Computed values

According to LDA (VWN), Pd4AuCu in P4/mmm has an electronic density of states near the Fermi level (within about 0.2 eV) of 1.371 states/eV per atom.